Calculated properties

MoVS4 (P-6m2), -1.6% biaxial strain in the (0001) plane
functional: PBE+D3(BJ)
(0001) out-of-plane strain: 0.609 %

TaMoS$_{4}$ (P$\bar{6}$m2, hexagonal), under biaxial strain of -1% in the (0001) plane
functional: PBE+D3(BJ)
(0001) out-of-plane strain: 0.263 %

39R-silicon carbide (R3m, rhombohedral), under biaxial strain of +4.5% in the (0001) plane
functional: PBEsol
(0001) out-of-plane strain: -0.858 %

β-Si3N4 (P63/m), -2.4% biaxial strain in the (0001) plane
functional: PBEsol
(0001) out-of-plane strain: 1.172 %

In$_{2}$NP (R3m, rhombohedral), under biaxial strain of +2% in the (0001) plane
functional: PBE
(0001) out-of-plane strain: -1.121 %

Pt$_{4}$SSe$_{4}$Te$_{3}$ (P3m1, trigonal), under biaxial strain of +0.75% in the (0001) plane
functional: PBE+D3(BJ)
(0001) out-of-plane strain: -0.911 %

ordered In$_{0.75}$Ga$_{0.25}$Te (P3m1, trigonal), under biaxial strain of -1% in the (0001) plane
functional: r2SCAN+D3(BJ)
(0001) out-of-plane strain: 0.688 %

ordered HgS$_{0.25}$Se$_{0.75}$ (P3m1, trigonal), under biaxial strain of +1.2% in the (0001) plane
functional: r2SCAN
(0001) out-of-plane strain: -1.048 %